Compound, Case, Functional, Remark, Shift in C 1s binding energy from that of C bonded to 3 H and another C in tetrakis(ethylmethylamino)hafnium vapour [eV]
amorphous SiO2 with 4.1 OH per nm², "C atom (in C12H33HfN4; bonded to 3 H and C; C-C 1.52 Å) of reacted Hf(NEtMe)4 (turned into C12H33HfN4 (with H from the slab, on O)), coverage 0.69 per nm²", PBEsol ΔSCF on r²SCAN+rVV10 geometries, "not checked against measurements; one small patch, and a learned potential made the glass; the surface is metastable, as it has a lower form; other products may be lower", 0.02